Q: What does hybrid DFT (HSE06) give for interstitial O in a stack of amorphous HfO2 between TiN(001) electrodes with 5.2 more O per nm² (4.3 Å from the electrode's outer plane at interface 1, in the amorphous HfO2, 8.6×10¹³ per cm²) (remark: one site in one model; includes a wider rearrangement of the stack; only one void was searched; not checked against measurements)?
A: The defect formation energy at the electrode Fermi level, referenced to O2 molecules is -1.95 eV.

Q: What does DFT (r2SCAN) give for the N_O substitution in the TaN(001)/amorphous HfO2/TaN(001) sandwich (interface 1, 2.1 Å from the electrode's outermost plane, site bonded to 3 Hf and 1 Ta, 8.0×10¹³ /cm²) (remark: one site in one model; not checked against measurements)?
A: The defect formation energy at the electrode Fermi level, referenced to N2 and O2 molecules is 2.39 eV.

Q: What does hybrid DFT (HSE06) give for TiN(001)/m-ZrO2(010)/TiN(001) stack with 5.5 excess O nm⁻² and an interstitial H (m-ZrO2, interface 1, distance to outer electrode plane 7.6 Å, defect density 9.2×10¹³/cm²) (remark: one site in one model; only one void was searched; not checked against measurements)?
A: The defect formation energy at the electrode Fermi level, referenced to H2 molecules is 0.85 eV.

Task: estimate the DFT (r2SCAN) result for interstitial H in a stack of amorphous Al2O3 between TiN(001) electrodes (1.1 Å from the electrode's outer plane at interface 1, 8.6×10¹³ per cm²) (remark: one site in one model; not checked against measurements).
Answer: defect formation energy at the electrode Fermi level, referenced to H2 molecules 0.95 eV